Simulation summary

Crystal & Case & Theory & Remark & C–H distance in the transition state, breaking bond [angstrom] & ν$_{imag}$ of the transition state (magnitude, slab frozen) [1/cm] & net adsorbate charge at the transition state from Bader analysis [e] & Zero-point energy contribution to the forward activation barrier [eV] \\
\hline
reaction Ru(Cp)* → Ru(cyclo[CCHCHCHCH])* + H* on Ru(0001) precovered with 3.9 N per nm² & 1.02 nm² surface supercell & rev-vdW-DF2 & the layer rearranges into a higher form than its reference, and a lower one may exist; the search may have missed a lower arrangement of the layer & 1.51 & 866 & 0.28 & -0.18 \\